Simulation summary

1. InP (space group F-43m), ordered substitutional alloy with Y occupying 1/8 of the In sites, neutral In7YP8 supercell, space group F-43m: r²SCAN (remark: good to about 1 Å³) volume change per Y atom relative to the pure host 11.9 Å^3